DFT results

Q: What does r2SCAN give for VCr7 [I4/mmm]?
A: The magnetic moment per atom is 0.02 Bohr magnetons per atom.

Q: What does r2SCAN give for VRu₂Ir [Ama2, #40]?
A: The magnetic moment per atom is 0.09 Bohr magnetons per atom.

Task: estimate the r2SCAN result for CaY₃ [P4/mmm, #123].
Answer: magnetic moment per atom 0.00 Bohr magnetons per atom

Task: estimate the r2SCAN result for Co₃Al [P4/mmm, #123].
Answer: magnetic moment per atom 1.21 Bohr magnetons per atom

Task: estimate the r2SCAN result for PbBiCu₄FeS₆ [Pmc2₁, #26].
Answer: magnetic moment per atom 0.00 Bohr magnetons per atom

Q: What does r2SCAN give for BaScSn [P4/nmm, #129]?
A: The magnetic moment per atom is 0.00 Bohr magnetons per atom.

Q: What does r2SCAN give for ZnGaCr₄S₈ [F4̄3m, #216]?
A: The magnetic moment per atom is 0.88 Bohr magnetons per atom.

Q: What does r2SCAN give for delta-Ti₃Hg [Pm3̄m, #221]?
A: The magnetic moment per atom is 1.03 Bohr magnetons per atom.